Calculated properties

Calculations on Cd on Ga's site next to Si on Ga's site in zinc-blende GaP [F-43m] (charge 0) with r2SCAN meta-GGA yield a Bader charge of P (one atom 1.4 Å from the defect's centre) of -1.08 e, a Bader charge of P (mean over 2 atoms 3.0 Å from the defect's centre) of -1.03 e, a Bader charge of P (mean over 2 atoms 3.2 Å from the defect's centre) of -0.80 e, a Bader charge of Ga (mean over 2 atoms 3.3 Å from the defect's centre) of 0.80 e, a Bader charge of Ga (mean over 2 atoms 3.4 Å from the defect's centre) of 0.80 e and a Bader charge of P (one atom 4.0 Å from the defect's centre) of -1.04 e.

Calculations on the [001] step on the (110) surface of MoSi2 (C11b, (1×1), step height one layer) with RPBE on rescaled PBEsol geometries (remark: the same calculation in r2SCAN+rVV10 missed its lab check; not converged with the slab's thickness or the k-mesh) yield a ratio of step energies (this one's per length to that of the step along [1-10]) of 3.09.

With ωB97X-D3(BJ), we obtain for a ligand-exchange intermediate for NiCl2(g) + Al(C2H5)3(g) → Ni(C2H5)Cl(g) + Al(C2H5)2Cl(g) (multiplicity = 3, bonds present: both old and new) a Al-Cl distance (bond that the reaction forms) of 2.24 Å and a Al-Cl Mayer bond order (bond that the reaction forms) of 0.78.

With HSE06 on r2SCAN geometries, we obtain for an In atom (bonded to 5 O; to 6 O without the defect; 2.44 Å from the defect) at an O vacancy holding one H (charge +1; as H on metal; the missing O was bonded to 3 In; nearest metals In at 2.1 Å, In at 2.3 Å, In at 2.4 Å, Zn at 3.1 Å and In at 3.8 Å) in amorphous In-Zn oxide (In:Zn = 5:1) (remark: such values missed their lab check, which had only other elements; a learned potential made the glass; the sign means little, as η is near 1) a quadrupole coupling C_Q of ¹¹⁵In of -238 MHz.

With r2SCAN meta-GGA, we obtain for a freestanding 0.68-nm-thick (11-20)-oriented thin film of Ru [P63/mmc, No. 194] (5 atomic layers thick, top surface covered by an ordered chlorine overlayer at 5 atoms nm⁻²) (remark: magnetic here, unlike the bulk, perhaps spuriously; functionals differ widely on its moments) a largest atomic magnetic moment of 1.04 μB, a lowest atomic magnetic moment (negative if opposed to the largest) of -0.91 μB and a net sum of the atomic magnetic moments (per 11-atom cell) of 0.34 μB.

Calculations on a Zn atom (with a share of the trapped electrons; neighbours O at 1.95, 1.99 and 1.99 Å; nearest metal Zn at 2.38 Å; 2.07 Å from the defect) at an O vacancy (charge 0; the missing O was bonded to 5 Zn; nearest metals Zn at 1.9 Å, Zn at 2.0 Å, Zn at 2.1 Å, Zn at 2.4 Å and Zn at 2.6 Å) in amorphous gallium zinc oxide with an atomic Ga:Zn ratio of 1:5 with r2SCAN ΔSCF (remark: not checked against measurements; a learned potential made the glass) yield a core-level Zn 2p binding-energy shift (relative to its element's mean in the defect-free film) of -0.05 eV.

Calculations on the reaction Al(N(CH3)2)F* → Al(N(CH3)2)* + F* on Al-terminated D023-ZrAl3(110) with r2SCAN+rVV10//rev-vdW-DF2 (remark: the same calculation in rev-vdW-DF2 missed its lab check) yield an activation barrier from the adsorbed reactant of 0.81 eV.

Calculations on [Pb(C10H12N2O8)]²⁻ in aqueous solution (roughly trigonal prismatic, singlet, ligand bound by 2 amine N and 4 carboxyl O; ligand, in any protonation state: ethylenediaminetetraacetate) with B3LYP-D4/C-PCM with no outer waters yield a highest harmonic wavenumber of 3127 cm-1.

Calculations on the gas-phase oxidative addition Ru(CH3)Cp(CO) + CH3OH → RuH(CH3O)(CH3)Cp(CO) with transition-state theory with Eckart tunneling on ωB97M-V//ωB97X-D3(BJ) (remark: this method missed its lab check on rates; may be far slower at low pressure) yield a log10 of the rate constant in cm³ molecule⁻¹ s⁻¹ (100 °C, high-pressure limit) of -20.9, a log10 of the rate constant in cm³ molecule⁻¹ s⁻¹ (200 °C, high-pressure limit) of -19.8, a log10 of the rate constant in cm³ molecule⁻¹ s⁻¹ (300 °C, high-pressure limit) of -19.0 and a log10 of the rate constant in cm³ molecule⁻¹ s⁻¹ (400 °C, high-pressure limit) of -18.4.

With harmonic transition-state theory on r2SCAN+rVV10//rev-vdW-DF2, we obtain for the elementary step Ir(CH2CHCHCH2)* + * → Ir* + CH2CHCHCH2* on Ir(100) (remark: the same calculation in rev-vdW-DF2 missed its lab check on barriers) a log10 of the forward rate constant in s⁻¹ (200 °C) of 2.4, a log10 of the forward rate constant in s⁻¹ (300 °C) of 4.2, a log10 of the forward rate constant in s⁻¹ (400 °C) of 5.5 and a log10 of the backward rate constant in s⁻¹ (300 °C, per site at unit coverages) of 4.0.

With RPBE, we obtain for 4-atom palladium cluster on the (111) surface of aluminum (most stable structure located, not reacted with the substrate) (remark: the same calculation in r2SCAN+rVV10 missed its lab check; a larger cell may hold a lower, longer shape; rests on an intact structure that is metastable against reacting with the surface; this method wrongly makes the bulk metal magnetic) an energy per atom relative to the bulk metal of -0.69 eV.

Calculations on Al(C2H5)Cl2* → Al(C2H5)Cl* + Cl* on Al/Cu-terminated η2-CuAl(001) (axes b < c < a) with harmonic transition-state theory on r2SCAN+rVV10//rev-vdW-DF2 (remark: the same calculation in rev-vdW-DF2 missed its lab check on barriers) yield a log10 of the forward rate constant in s⁻¹ (200 °C) of 5.3, a log10 of the forward rate constant in s⁻¹ (300 °C) of 6.7, a log10 of the forward rate constant in s⁻¹ (400 °C) of 7.7, a log10 of the backward rate constant in s⁻¹ (300 °C, per site at unit coverages) of 9.3 and a log10 of the reaction probability per collision from the gas (300 °C) of 0.0.

With DD-r2SCAN, we obtain for the point defect Zr_Y in cubic Y2O3 [Ia-3, No. 206] (at the Y site with 6 O neighbors (average distance 2.28 Å), spin moment 1 μB in the 0 charge state and 0 μB in the -1 charge state, with the 0 charge state in a metastable structure) (remark: such values missed their lab check) a relaxation energy (charge 0, from the geometry of charge -1) of 1.19 eV, a Huang Rhys factor (charge 0, from the geometry of charge -1) of 33, an effective phonon energy (charge 0, along the 0/-1 configuration coordinate) of 31 meV, a relaxation energy (charge -1, from the geometry of charge 0) of 1.04 eV, a Huang Rhys factor (charge -1, from the geometry of charge 0) of 32 and an effective phonon energy (charge -1, along the 0/-1 configuration coordinate) of 27 meV.

With transition-state theory on HSE06-D3(BJ)//r2SCAN+rVV10, we obtain for the reaction O-TaCl4* + H2O → O-TaCl3(OH)* + HCl (co-reactant's ligand exchange; following O-H* + TaCl5 → O-TaCl4* + HCl; the grafted Ta is bonded to two O of the surface; one surface proton has also moved) on hydroxylated hexagonal La2O3(0001) surface with 10.0 OH/nm² (slab model with a 1.20 nm² lateral cell) (remark: r2SCAN+rVV10 missed its lab check on barriers; a lower path may exist; the products lie above the transition state; the saddle may be that of another motion) a log10 of the rate of crossing the barrier in s⁻¹ (from the gas at 1 Torr, per free site, 100 °C) of 1.1, a log10 of the rate of crossing the barrier in s⁻¹ (from the gas at 1 Torr, per free site, 200 °C) of 1.4, a log10 of the rate of crossing the barrier in s⁻¹ (from the gas at 1 Torr, per free site, 300 °C) of 1.6, a log10 of the rate of crossing the barrier in s⁻¹ (from the gas at 1 Torr, per free site, 400 °C) of 1.8, a log10 of the rate constant of crossing the barrier in s⁻¹ (from the adsorbed state, 100 °C) of 4.6 and a log10 of the rate constant of crossing the barrier in s⁻¹ (from the adsorbed state, 200 °C) of 6.6.

Calculations on the product complex of the vapor-phase ligand redistribution InH(CH3)2 + AlH3 → InH2(CH3) + AlH2(CH3) (S = 0) with ωB97X-D3(BJ) yield an entropy at 298 K and 1 bar relative to the separated reactants of -148.6 J/(mol K), a In-Al distance (additional bond between the two reactants) of 2.75 Å, a In-Al Mayer bond order (additional bond between the two reactants) of 0.29, a In-H distance (additional bond between the two reactants) of 1.94 Å, a In-H Mayer bond order (additional bond between the two reactants) of 0.38 and a H-Al distance (additional bond between the two reactants) of 1.74 Å.

Calculations on an In atom (bonded to 5 O and 1 H; to 6 O without the defect; 1.99 Å from the defect) at an O vacancy holding one H (charge +1; as H on metal; the missing O was bonded to 4 In; nearest metals In at 1.9 Å, In at 2.1 Å, In at 2.4 Å, In at 2.6 Å and In at 3.3 Å) in amorphous In-Zn oxide (In:Zn = 2:1) with r2SCAN meta-GGA (remark: not checked against measurements; a learned potential made the glass; without the cell's charged background, about 0.2 eV higher per unit of positive charge; with the core hole its sign may differ) yield an initial-state In 1s binding-energy shift (relative to its element's mean in the defect-free film) of -0.29 eV and an initial-state In 1s binding-energy shift (relative to the same atom without the defect) of 0.47 eV.

With BEEF-vdW on rev-vdW-DF2 geometries, we obtain for an ordered monolayer of the phosphonic acid C6H7O3P (R-PO(OH)2 → RPO3H* + ½ H2, R = phenyl) on bare Ag(111) substrate (remark: this kind of calculation missed its lab check) a packing density with the lowest energy per molecule (out of 3.47, 3.97 and 4.63) of 3.97 molecules/nm².

With CCSD(T) with measured sublimation enthalpies and rev-vdW-DF2's formation energy of the solid, we obtain for the reaction Ru(CO)4(g) + Al(CH3)3(g) → RuAl(s) + 3/2 C2H6(g) + 4 CO(g) a reaction enthalpy at 298 K of -1.45 eV.

With HSE06 on r2SCAN geometries, we obtain for a Ga atom (bonded to 5 O at 1.86 to 2.17 Å) in amorphous indium gallium oxide with an atomic In:Ga ratio of 1:5 (defect-free quenched configuration #4) (remark: such values missed their lab check; a learned potential made the glass) a quadrupole coupling C_Q of ⁷¹Ga of 35.4 MHz.

Calculations on the deprotonation of aqueous [Cd(C3H2O4)(H2O)6] to give [Cd(C3H2O4)(OH)(H2O)3]⁻, 2 H2O and H⁺ (ligand, in any protonation state: malonate) with ωB97M-V/C-PCM//B3LYP-D4 with no outer waters and a literature proton hydration energy (remark: the same calculation in ωB97M-V/SMD missed its lab check) yield a pKa at 25 °C of 10.0.

With r2SCAN+rVV10, we obtain for the reaction S-S + CH3OH → S-OCH3 + H-S of one molecule with one S-S bond in vitreous GeS2 (representative 2.05 Å S–S bond, attacked S with 1 S + 1 Ge neighbours, leaving S with 1 S + 1 Ge at 93° to the bond) (remark: not checked against measurements; a learned potential made the glass) an energy of the molecule beside the bond before it reacts (relative to the free gas and the empty glass) of -0.34 eV.

With rev-vdW-DF2, we obtain for the band of the Si-N stretch of NH2 bonded to Si (mixed with the motion of the slab's own bonds; 7 modes per cell) at the reacting site before the step N-H* + HfCl4 → N-HfCl3* + HCl on (101)-oriented alpha-cristobalite SiO2 with 4.9 surface NH2 sites per nm² (computational cell 1.6 nm² in area) (remark: one of several forms of this termination) a mean length of the stretching bonds of 1.719 Å.

Calculations on a vacuum-separated Hf0.5Zr0.5O2 (100) slab containing 6 cation planes and constructed from the non-centrosymmetric orthorhombic structure (space group Pca2_1) (polarization along c, alternating Hf/Zr cation planes, biaxially strained by +3%, bare surfaces) with one-shot HSE06 on r2SCAN+rVV10 orbitals and geometries (remark: not checked against measurements; it may have no barrier to the lower form; only metastable; the k-mesh can miss a band edge) yield an electron affinity (polarization's positive face) of 2.63 eV.

With G0W0@ωB97X-D3(BJ)//ωB97X-D3(BJ), we obtain for gaseous RhCp(C2H4) (name: (cyclopentadienyl)(ethylene)rhodium) (remark: not checked against measurements) a binding energy of occupied level 13 (counted from the highest, with levels of like energy grouped) of 17.7 eV, a binding energy of occupied level 14 (counted from the highest, with levels of like energy grouped) of 18.1 eV, a binding energy of occupied level 15 (counted from the highest, with levels of like energy grouped) of 18.8 eV, a binding energy of occupied level 16 (counted from the highest, with levels of like energy grouped) of 22.7 eV, a binding energy of occupied level 17 (counted from the highest, with levels of like energy grouped) of 23.4 eV and a binding energy of occupied level 18 (counted from the highest, with levels of like energy grouped) of 27.0 eV.